{"compound": "CeNpAsO", "space_group": "P2_1", "method": "r²SCAN+rVV10", "EFG tensor eigenvalue Vzz for As [×10²¹ V/m²]": 3.30, "asymmetry parameter η of the As EFG tensor": 0.81, "magnitude of the As quadrupole coupling constant [MHz]": 24.8, "highest As NQR frequency [MHz]": 13.7, "EFG tensor eigenvalue Vzz for O [×10²¹ V/m²]": -0.76, "asymmetry parameter η of the O EFG tensor": 0.91}
{"compound": "C14H10Cl2Cu2N4", "space_group": "P2_1/c", "method": "r²SCAN+rVV10", "EFG tensor eigenvalue Vzz for Cu [×10²¹ V/m²]": -4.05, "asymmetry parameter η of the Cu EFG tensor": 0.92, "magnitude of the Cu quadrupole coupling constant [MHz]": 21.5, "highest Cu NQR frequency [MHz]": 12.2, "EFG tensor eigenvalue Vzz for Cl [×10²¹ V/m²]": -6.01, "asymmetry parameter η of the Cl EFG tensor": 0.49}
{"compound": "YNbGe", "space_group": "P4/nmm", "method": "DFT-r2SCAN", "EFG tensor eigenvalue Vzz for Ge [×10²¹ V/m²]": -0.36, "asymmetry parameter η of the Ge EFG tensor": 0.00, "magnitude of the Ge quadrupole coupling constant [MHz]": 1.73, "highest Ge NQR frequency [MHz]": 0.288}
{"compound": "Ba2CaAg", "space_group": "P4mm", "method": "DFT-r2SCAN", "EFG tensor eigenvalue Vzz for Ca [×10²¹ V/m²]": 1.41, "asymmetry parameter η of the Ca EFG tensor": 0.00, "magnitude of the Ca quadrupole coupling constant [MHz]": 1.39, "highest Ca NQR frequency [MHz]": 0.297, "EFG tensor eigenvalue Vzz for Ag [×10²¹ V/m²]": 0.56, "asymmetry parameter η of the Ag EFG tensor": 0.00}
{"compound": "Ti4Ru", "space_group": "R-3m", "method": "DFT-r2SCAN", "EFG tensor eigenvalue Vzz for Ru [×10²¹ V/m²]": 2.33, "asymmetry parameter η of the Ru EFG tensor": 0.00, "magnitude of the Ru quadrupole coupling constant [MHz]": 25.9, "highest Ru NQR frequency [MHz]": 7.78}
{"compound": "Tl2UI4Br2", "space_group": "C2/m", "method": "r²SCAN+U", "EFG tensor eigenvalue Vzz for Br [×10²¹ V/m²]": 6.19, "asymmetry parameter η of the Br EFG tensor": 0.19, "magnitude of the Br quadrupole coupling constant [MHz]": 46.2, "highest Br NQR frequency [MHz]": 23.2}
{"compound": "Sc12Ni5Sb", "space_group": "Immm", "method": "DFT-r2SCAN", "EFG tensor eigenvalue Vzz for Sb [×10²¹ V/m²]": 5.42, "asymmetry parameter η of the Sb EFG tensor": 0.13, "magnitude of the Sb quadrupole coupling constant [MHz]": 71.2, "highest Sb NQR frequency [MHz]": 21.3}
{"compound": "AuSnSb2", "space_group": "Cmmm", "method": "r²SCAN+rVV10", "EFG tensor eigenvalue Vzz for Sn [×10²¹ V/m²]": 3.13, "asymmetry parameter η of the Sn EFG tensor": 0.34, "EFG tensor eigenvalue Vzz for Sb [×10²¹ V/m²]": 8.38, "asymmetry parameter η of the Sb EFG tensor": 0.41, "magnitude of the Sb quadrupole coupling constant [MHz]": 110, "highest Sb NQR frequency [MHz]": 32.0}
{"compound": "AgMn5Cl12", "space_group": "C2/m", "method": "r²SCAN+U+rVV10", "EFG tensor eigenvalue Vzz for Ag [×10²¹ V/m²]": 13.1, "asymmetry parameter η of the Ag EFG tensor": 0.03}
{"compound": "Tb2SnI2", "space_group": "R-3m", "method": "r²SCAN+rVV10", "EFG tensor eigenvalue Vzz for Sn [×10²¹ V/m²]": -0.71, "asymmetry parameter η of the Sn EFG tensor": 0.00, "EFG tensor eigenvalue Vzz for I [×10²¹ V/m²]": -2.39, "asymmetry parameter η of the I EFG tensor": 0.00, "magnitude of the I quadrupole coupling constant [MHz]": 39.8, "highest I NQR frequency [MHz]": 12.0}
{"compound": "La6RuIr2Pt", "space_group": "R3", "method": "DFT-r2SCAN", "EFG tensor eigenvalue Vzz for Ru [×10²¹ V/m²]": -4.99, "asymmetry parameter η of the Ru EFG tensor": 0.00, "magnitude of the Ru quadrupole coupling constant [MHz]": 55.5, "highest Ru NQR frequency [MHz]": 16.6}
{"compound": "ScAl2", "space_group": "P6_3/mmc", "method": "DFT-r2SCAN", "EFG tensor eigenvalue Vzz for Sc [×10²¹ V/m²]": -0.32, "asymmetry parameter η of the Sc EFG tensor": 0.00, "magnitude of the Sc quadrupole coupling constant [MHz]": 1.69, "highest Sc NQR frequency [MHz]": 0.361}